compound	space group	functional	result
VBr5	Pmmn, orthorhombic	r2SCAN+D4	theoretical density 3.77 g cm⁻³; E_hull (compound itself excluded from the hull) 54 meV per atom
CsB2F7	P2_12_12, orthorhombic	DFT-PBE	volume per atom 18 Å³ per atom